At the DFT-PBEsol level, GeSi7C2 (space group Imm2) (at 1.5 GPa) shows a longest distance from C to its first shell of neighbours of 1.995 Å and a change in volume of -1.589 %. At the rVV10 level, C₂₃H₁₁F₅O₂S₂ (space group P1̄) (at p = 1.5 GPa) shows a longest distance from C to its first shell of neighbours of 1.525 Å and a change in volume of -7.380 %. At the r²SCAN+D3(BJ) level, C14H10 (space group P21) (at 1.5 GPa) shows a longest distance from C to its first shell of neighbours of 1.446 Å and a change in volume of -9.067 %. At the r²SCAN+D3(BJ) level, C₁₂H₁₂S₄ (space group P2₁/c) (at p = 0.5 GPa) shows a longest distance from C to its first shell of neighbours of 1.492 Å and a change in volume of -3.250 %. According to r²SCAN+D3(BJ), C₁₂H₁₆CdN₂O₈ (space group C2/m) (at p = 3 GPa) has a longest distance from C to its first shell of neighbours of 1.486 Å and a change in volume of -11.05 %. According to r²SCAN+D3(BJ), C₁₆H₁₁IO (space group P1) has a longest distance from C to its first shell of neighbours of 1.504 Å. At the HSE06+D3 level, C6H4BrNO (space group P21) (at 2 GPa) shows a longest distance from C to its first shell of neighbours of 1.414 Å and a change in volume of -15.18 %. At the DFT-r2SCAN level, U₄B₃C₅ (space group Pmm2) (+1.2% strain applied along the [100] axis) shows a longest distance from C to its first shell of neighbours of 1.577 Å and a mean transverse strain of -0.280 %. At the HSE06+D3 level, paraelectric thiourea (CH₄N₂S) shows a longest distance from C to its first shell of neighbours of 1.328 Å. According to rVV10, C₃₂H₁₆B₂Co₂O₈ (space group P1̄) (remark: doubtful: the result may have an error that comes from the set-up or the analysis) has a longest distance from C to its first shell of neighbours of 1.548 Å. According to r²SCAN+D3(BJ), C₁₀H₆F₆N₂O₂ (space group P1̄) (at p = 4 GPa) has a longest distance from C to its first shell of neighbours of 1.403 Å and a change in volume of -14.39 %. According to DFT-r2SCAN, W₃Zr₃C₅ (space group Cm) ((001) biaxial strain, ε = -2%) has a longest distance from C to its first shell of neighbours of 2.333 Å and a strain normal to the (001) plane of 1.392 %. At the r²SCAN+D3(BJ) level, C₁₀H₁₈Br₂N₄S₂Sn (space group P1̄) shows a longest distance from C to its first shell of neighbours of 1.350 Å. According to DFT-r2SCAN, Hf5ZrC2P2 (space group Amm2) (+1.5% biaxial strain in the (100) plane) has a longest distance from C to its first shell of neighbours of 2.323 Å and a strain normal to the (100) plane of -0.975 %. According to DFT-HSE06, Al4CO4 (space group Cmc21) (+0.5% uniaxial strain along [100]) has a longest distance from C to its first shell of neighbours of 1.956 Å and a mean transverse strain of -0.176 %. At the r²SCAN+D3(BJ) level, C₆H₆N₂O₂Te (space group P1̄) (at p = 2 GPa) shows a longest distance from C to its first shell of neighbours of 1.457 Å and a change in volume of -11.36 %. According to DFT-r2SCAN, Sn4SiCGe4 (space group P1) (at 2 GPa) has a longest distance from C to its first shell of neighbours of 1.887 Å and a change in volume of -2.622 %. According to DFT-r2SCAN, FeMn₅C₂ (space group Pmn2₁) (at p = 2 GPa) has a longest distance from C to its first shell of neighbours of 2.000 Å and a change in volume of -0.578 %. According to HSE06+D3, CO2 (space group Pbcn) (-1.5% biaxial strain in the (100) plane) has a longest distance from C to its first shell of neighbours of 1.162 Å. According to HSE06+D3, C₂N₂Te₂ (space group P2₁2₁2₁) has a longest distance from C to its first shell of neighbours of 1.160 Å. At the rVV10 level, C₆H₆F₈O₆ (space group C2/c) (at p = 1 GPa) shows a longest distance from C to its first shell of neighbours of 1.381 Å and a change in volume of -6.116 %. According to DFT-r2SCAN, W6Si3C2N (space group P2) (+1% biaxial strain in the (001) plane) has a longest distance from C to its first shell of neighbours of 2.208 Å. According to r²SCAN+D3(BJ), C₄F₁₂O₅Sb₂ (space group C2/c) (at p = 4 GPa) has a longest distance from C to its first shell of neighbours of 1.339 Å and a change in volume of -17.50 %. According to HSE06+D3, C₅H₆N₂O₅ (space group P1̄) (at p = 2 GPa) has a longest distance from C to its first shell of neighbours of 1.492 Å and a change in volume of -9.278 %. At the r²SCAN+rVV10 level, CSe₂ (space group Cmce) shows a longest distance from C to its first shell of neighbours of 1.694 Å. At the r²SCAN+D3(BJ) level, C₅FeO₅ (space group C2/c) (at p = 4.5 GPa) shows a longest distance from C to its first shell of neighbours of 1.143 Å and a change in volume of -18.13 %. According to r²SCAN+D3(BJ), C₄S₆ (space group P2₁/c) (at p = 6 GPa) has a longest distance from C to its first shell of neighbours of 1.745 Å and a change in volume of -19.56 %. According to DFT-PBEsol, LaCrC2 (space group Amm2) (at 4 GPa) has a longest distance from C to its first shell of neighbours of 1.439 Å and a change in volume of -2.714 %. According to r²SCAN+rVV10, C26H18N4Ni (space group Cmc21) (at 3 GPa) has a longest distance from C to its first shell of neighbours of 1.428 Å and a change in volume of -11.83 %. At the DFT-r2SCAN level, Si₇C (space group Pm) (at p = 5 GPa) shows a longest distance from C to its first shell of neighbours of 2.054 Å and a change in volume of -4.155 %. At the DFT-r2SCAN level, Si₅C (space group P2/m) ((001) biaxial strain, ε = -1.5%) shows a longest distance from C to its first shell of neighbours of 1.631 Å. At the HSE06+D3 level, C₂ClNO (space group P1̄) (at p = 0.5 GPa) shows a longest distance from C to its first shell of neighbours of 1.193 Å and a change in volume of -6.265 %.